Calculated properties

According to r²SCAN, the Hf_Al-Si_Al complex in AlN (net charge 0 e) (remark: such values missed their lab check) has a N 1s BE shift vs. the defect-free crystal in the initial-state approximation (single atom 3.4 Å from the defect centre, 3rd highest in value of 3 environments at this distance) of -0.10 eV, an initial-state ΔEB(N 1s) w.r.t. perfect crystal (one atom at r = 3.4 Å from defect center, 2nd highest value of 3 site types at this r) of 0.19 eV, an initial-state ΔEB(N 1s), defective minus perfect crystal, for a single atom 3.4 Å from the defect centre (highest signed value of 3 site types there) of 0.39 eV and an initial-state N 1s core-level binding energy shift relative to the pristine crystal for an atom 4.2 Å from the defect center of -0.14 eV.
According to rev-vdW-DF2, the reaction SiH3Cl* → SiH2Cl* + H* on Si-terminated NiSi2(111) precovered with 15.6 Si per nm² (1.15 nm² cell) (remark: this method missed its lab check on clean surfaces' barriers) has an Ea from the adsorbed reactant of 0.76 eV, a transition-state level on the energy profile, with the gas-phase reactant as zero of 0.50 eV and a ΔEa,app (covered − clean), with gas-phase reference states of 0.27 eV.
At the rev-vdW-DF2 level, the elementary step Al(N(CH₃)₂)2(C5H5)* → Al(N(CH₃)₂)2* + C5H5* over RuAl(110) with mixed Al/Ru termination (remark: this method missed its lab check) shows a transition-state level on the energy profile, with the gas-phase reactant as zero of -3.37 eV.
At the r2SCAN+rVV10 level, the band of the symmetric Si-C stretch of CH3 bonded to Si (one mode per cell) at the reacting site after the step SiMe3(NMe2) → SiMe3* + NMe2* on bare GaAs(110) (1.4 nm² cell) (remark: the product may have lower forms) shows an ω_harm of 625 cm^-1 and a harmonic frequency with H replaced by D of 560 cm^-1.
According to HSE, missing O atom with Cl added, near the boundary of amorphous SiO₂ on amorphous InGaZnO₄ (5.6 Å into the a-SiO₂ from interface 1) (remark: one site in one model; a lower state of another sort isn't counted; not checked against measurements) has an energy change on passivation, atoms exchanged with Cl₂ molecules, Fermi level at midgap of amorphous InGaZnO₄ (negative if exothermic) of -1.25 eV and a ΔE_pass for HCl → passivated defect + 1/2 H₂, EF at midgap of a-InGaZnO₄ (negative = exothermic) of -0.27 eV.
At the r²SCAN level, the Si_Ga-Zn_Ga complex in GaN (charge 0, C1 symmetry, local vibrational mode: the 5th highest of 8, mostly of atoms other than the defect's Si, in a phonon gap) shows a fraction of the mode's kinetic energy on one N atom 1.74 Å from the defect Si atom of 0.55, a KE(N)/KE(mode) for N at 1.79 Å from defect Si (higher ratio of 2 such atoms) of 0.10, a proportion of the vibrational mode's kinetic energy carried by an N neighbour 1.79 Å away from the Si of the defect (lesser share of 2 such neighbours) of 0.08, a fraction of the mode's kinetic energy on one N atom 1.78 Å from the defect Si atom of 0.08 and a fraction of the mode's kinetic energy localized on the defect's Si atom of 0.04.
According to r²SCAN, an O atom (bonded to 3 In; 3.59 Å from the defect) at interstitial H (charge -1; as H on metal; nearest metals In at 1.7 Å, In at 3.1 Å, In at 3.1 Å, In at 3.2 Å and In at 3.5 Å) in am-In₂O₃ (remark: not checked against measurements; a learned potential made the glass; usually not the lowest form at this charge; includes a lasting rearrangement of the glass; without the cell's charged background, about 0.2 eV higher per unit of positive charge; with the core hole its sign may differ) has an initial-state oxygen 1s core-electron binding energy minus its mean value in the film without defects of -0.20 eV and an initial-state O 1s core-level binding energy shift relative to the same atom in the defect-free structure of 0.05 eV.
According to r2SCAN on r2SCAN+rVV10 geometries, a surface O atom (bonded to 4 Hf; 2.8 Å below the adsorbate-free surface's top heavy atom) beside intact adsorbed CHF3 on clean (001)-oriented monoclinic HfO₂ surface (surface concentration Γ = 0.95 nm⁻²) (remark: the surface is metastable, as it has a lower form; a bond of the surface opens) has a Bader charge on O in the ground state of -1.35 e and a q_Bader(O) with the core hole (hole charge included) of -0.82 e.
At the ωB97X-D3(BJ) level, the gas-phase silylation ScCp2Cl + Si2H6 → Sc(SiH3)Cp2 + SiH3Cl shows a distance between the newly bonded Sc and Si atoms in the first product of 2.69 Å, a Mayer's bond order for the new scandium-silicon bond in the first-listed product of 0.87, a q_Sc (Hirshfeld, product 1) of 0.39 e, a Si-Cl bond length in the second product (bond formed by the reaction) of 2.05 Å, a Mayer bond order (MBO) of the newly formed Si–Cl bond in the second product of 1.13 and a Hirshfeld partial charge q(Si) in the second product of 0.34 e.
According to HSE06 ΔSCF, an added Mg atom (bonded to 3 O at 1.94 to 2.02 Å and 1 As at 2.48 Å; 0.2 Å into the amorphous Al2O3 from the interface) at a Ga dangling bond (backed by two As and one O) with Mg in place of the Ga (charge +2; 0.2 Å into the amorphous Al2O3 from the interface) in a stack of Al₂O₃/Ga-terminated GaAs(001) (remark: atoms' shifts narrowly missed their lab check; one small model of the interface; includes a wider rearrangement of the stack; atoms move off their sites; the defect has rebonded away from its first site) has a Mg 2p line position on the binding-energy scale (GaAs VBM at zero, calibrated to one measured line) of 49.83 eV.
At the LAK on r2SCAN geometries level, a Ga atom (bonded to 5 O; 3.68 Å from the defect) at an O vacancy holding one H (charge +1; as H on metal; the missing O was bonded to 1 In, 2 Ga and 1 Zn; nearest metals Ga at 2.0 Å, Zn at 2.1 Å, In at 2.3 Å, Ga at 2.4 Å and Ga at 3.4 Å) in amorphous In-Ga-Zn-O (In:Ga:Zn = 2:3:1) (remark: such values missed their lab check; a learned potential made the glass; includes a lasting rearrangement of the glass) shows a ⁷¹Ga quadrupole coupling C_Q (eQV_zz/h) of 12.1 MHz.
According to r²SCAN, an O atom (bonded to 1 In, 1 Ga and 2 Zn; 3.32 Å from the defect) at an O vacancy holding two H (charge 0; as two H on metals; the missing O was bonded to 4 Zn; nearest metals Zn at 1.8 Å, Zn at 2.1 Å, Zn at 2.4 Å, Zn at 2.8 Å and Ga at 3.4 Å) in amorphous In-Ga-Zn-O (In:Ga:Zn = 1:3:6) (remark: such values missed their lab check; a learned potential made the glass) has a ¹⁷O NMR quadrupolar coupling parameter C_Q of -3.44 MHz and a quadrupolar asymmetry parameter ηQ of 0.64.
At the r2SCAN+rVV10 level, the etch step (*Si)(*SiH)2SiF + HF(g) + NH3(g) → (*SiH)2SiF2 + *SiH + NH3(g) (HF breaking the Si-Si back bond, with NH3 as the proton's relay) on hydrogen-terminated silicon (110) with one Si-H bond per top-layer atom (computational cell spanning 1.25 nm² in the surface plane) shows a ZPE correction to the coadsorption energy of both molecules before reaction of 0.15 eV and a zero-point vibrational energy (ZPVE) correction to the reaction energy, with reactants and products at infinite separation of 0.02 eV.
At the DD-RSH-CAM level, the point defect Au_In in ordered In₀.₅Al₀.₅P [P-4m2] (remark: spin-orbit coupling matters here, and is left out; less sure for a partly filled d or f shell) shows a (0/+) charge transition level above the VBM of 0.30 eV, a (0/+) charge transition level below the CBM of 2.07 eV, a (-/0) charge transition level above the VBM of 0.70 eV, a (-/0) charge transition level below the CBM of 1.68 eV, a (2-/-) charge transition level above the VBM of 1.30 eV and a (2-/-) charge transition level below the CBM of 1.08 eV.
According to HSE06 on r2SCAN+rVV10 geometries, layered hexagonal AlN doped with 33.3 cat% Y, held flat (lattice-matched in plane to wurtzite (0001), biaxially strained by +3%, one SQS supercell (Al₃₂Y₁₆N₄₈)) (remark: this method missed its lab check) has a calculated band gap (counting any defect levels) of 2.49 eV.
At the PBEsol on r2SCAN geometries level, Bi at an Zr site in a-Zr₄₁Si₁₁N₄₈ (averaged over the different sites) (remark: not checked against measurements; a learned potential made the glass; some hops end in hardly any well; some hops differ from the host atom's; sites were chosen for an easy hop of the host's atom) shows a vacancy-hop activation energy relative to Zr self-diffusion (migration barrier difference minus binding energy) of -0.97 eV.
At the PW6B95-D3(BJ)//ωB97X-D3(BJ) level, the gas-phase ligand exchange AlH(CH3CH(CH3)O)(CH3) + BH3 → AlH2(CH3CH(CH3)O) + BH2CH3 (remark: not checked against measurements) shows a reaction enthalpy ΔHr (298 K) of -10.2 kJ/mol.
According to HSE06+D3(BJ), an O vacancy near the interface of amorphous Al₂O₃ on single-layer MoS₂ (within a-Al₂O₃, 4.4 Å beyond interface 1, first shell of 3 Al) (remark: one site in one model) has a net spin polarization N↑ − N↓ in charge state 0 of 0.00 μ_B and a shortest Al–Al internuclear distance across the vacancy with defect charge q = 0 of 2.65 Å.
At the r2SCAN + T-matrix level, Nb on Ge's site in zinc-blende GeSi [F-43m] (ordered model, charge -1, 2 unpaired electrons) (remark: not checked against measurements; leaves out scattering by the defect's spin or reorientation; the real, disordered material conducts heat much less well) shows a lowest frequency of resonant phonon scattering, identified from phase shifts, sharp or broad of 2.5 THz.
According to one-shot HSE06 on r2SCAN+rVV10 orbitals and geometries, free-standing GeO₂ in the rutile structure (P42/mnm, (100) slab, thickness = 6 cation layers) (cell: 2×2, cell area: 51 Å², H₂O uptake: 3 per face per cell) (remark: this method missed its lab check; sensitive to the arrangement of H; the k-mesh can miss a band edge) has an ionization energy from the bulk VBM averaged over both surfaces of 7.67 eV.
According to RPBE on rescaled rev-vdW-DF2 geometries, Hf in place of one Ti atom in the top plane of the Si/Ti-terminated C54-TiSi2(131) surface (axes a < b < c) (remark: the same calculation in rev-vdW-DF2 missed its lab check on pure metals) has a substitution energy of Hf for Ti relative to bulk Hf and bulk Ti of 0.15 eV and an E_seg (vs. equivalent site 4.6 Å deep, negative when this site is preferred) of -0.19 eV.
At the r2SCAN+rVV10 on rev-vdW-DF2 geometries level, an ordered monolayer of the carboxylic acid C11H5F17O2 (R-COOH → RCOO* + ½ H2, R = 1H,1H,2H,2H-perfluorodecyl) on adsorbate-free W(110) surface (surface density 2.83 molecules per nm², 1 in each cell) (remark: this kind of calculation missed its lab check; such changes were mostly too negative; a carboxylate has bent over, and binds through its carbon too) shows a work function change upon coating of 0.44 eV.
According to r2SCAN+rVV10, the reaction N-H* + Zr(MeCp)2Me(OMe) → N-Zr(MeCp)2(OMe)* + CH4 (first ligand exchange) on β-phase Si₃N₄(0001) at coverages of 6.0 NH₂ nm⁻² and 6.0 NH nm⁻² (calculated in a cell of 1.50 square nanometers) has an equilibrium length of the product's newly created Zr-N bond of 2.13 Å.
According to r2SCAN+rVV10//rev-vdW-DF2, the step Si₂H₆* + Cl* → SiH₃SiH₂* + HCl* on Si-terminated Mo₃Si(110) at a pre-existing Cl coverage of 8.9 per nm² (1.35 nm² of surface per periodic cell) (remark: the same calculation in rev-vdW-DF2 missed its lab check on clean surfaces' barriers; an adsorbed state may be short-lived; the layer rearranges into a higher form than its reference, and a lower one may exist; the barrier may be too high, as the path starts above the reactants' lowest state; the surface itself rearranges) has an Ea relative to separately adsorbed reactants of 1.85 eV.